r2SCAN+DMFT at 600 K with a fixed double counting, paramagnetic, with an assumed rate for phonons predicts that FeNi4 in I4/m has a DMFT resistivity at 600 K of 68 micro-ohm cm and a Seebeck coefficient S of the paramagnetic phase at T = 600 K from DMFT of 28 uV/K.
r2SCAN+DMFT at 600 K with a fixed double counting, paramagnetic, with an assumed rate for phonons predicts that Mn6AlSi in P4/mmm has a DMFT resistivity at 600 K of 124 micro-ohm cm and a Seebeck coefficient S of the paramagnetic phase at T = 600 K from DMFT of 6 uV/K.
r2SCAN+DMFT at 600 K with a fixed double counting, paramagnetic, with an assumed rate for phonons predicts that LaCo2Ge2 in I4/mmm (remark: with mostly assumed scattering) has a DMFT resistivity at 600 K of 52 micro-ohm cm and a S (DMFT, 600 K) of 0.1 uV/K.
r2SCAN+DMFT at 600 K with a fixed double counting, paramagnetic, with an assumed rate for phonons predicts that WFeB in Pnma has a DMFT resistivity at 600 K of 86 micro-ohm cm.
r2SCAN+DMFT at 600 K with a fixed double counting, paramagnetic, with an assumed rate for phonons predicts that Mo2Co21B6 in Fm-3m has a DMFT resistivity at 600 K of 82 micro-ohm cm and a S (DMFT, 600 K) of -0.2 uV/K.
r2SCAN+DMFT at 600 K with a fixed double counting, paramagnetic, with an assumed rate for phonons predicts that antiperovskite Co3SnC in Pm-3m (remark: with mostly assumed scattering) has a DMFT resistivity at 600 K of 91 micro-ohm cm and a S (DMFT, 600 K) of -41.2 uV/K.
r2SCAN+DMFT at 600 K with a fixed double counting, paramagnetic, with an assumed rate for phonons gives LaFe9Si4 in I4/mcm a DMFT resistivity at 600 K of 124 micro-ohm cm.
r2SCAN+DMFT at 600 K with a fixed double counting, paramagnetic, with an assumed rate for phonons predicts that YFe5B2 in Immm has a DMFT resistivity at 600 K of 89 micro-ohm cm and a Seebeck coefficient S of the paramagnetic phase at T = 600 K from DMFT of 0.0 uV/K.